{"compound": "inverse spinel zinc orthostannate", "space_group": "Imma", "method": "PBE0", "PBE0 band gap [eV]": 3.53}
{"compound": "K5Br4Cl", "space_group": "R-3m", "method": "PBE0", "PBE0 band gap [eV]": 6.45}
{"compound": "SrCa3Sn4O12", "space_group": "Pm", "method": "PBE0", "PBE0 band gap [eV]": 4.71}
{"compound": "SrCaHf7O16", "space_group": "R3", "method": "PBE0", "PBE0 band gap [eV]": 6.89}
{"compound": "YAg3Cl6", "space_group": "R-3", "method": "PBE0", "PBE0 band gap [eV]": 5.14}
{"compound": "Cd2SnSiP4", "space_group": "I-4", "method": "PBE0", "PBE0 band gap [eV]": 2.58}
{"compound": "Hf3SnO8", "space_group": "P1", "method": "PBE0", "PBE0 band gap [eV]": 6.10}
{"compound": "K2HfBr6 (potassium hexabromohafnate)", "space_group": "Fm-3m", "method": "PBE0", "PBE0 band gap [eV]": 4.94}